Calculated properties

| formula | symmetry | theory | superconducting temperature at other mu star (0.10) [K] | superconducting temperature at other mu star (0.16) [K] |
|---|---|---|---|---|
| Sr3Ir4Ga4 | I-43m, #217 | r2SCAN | 0.19 | 0.00 |
| Ti6CN | P-31c | r2SCAN | 13 | 7.9 |
| SrIrP | P2_13, #198 | r2SCAN | 0.00 | 0.00 |
| Hf3AlN | Cmcm | r2SCAN | 0.69 | 0.00 |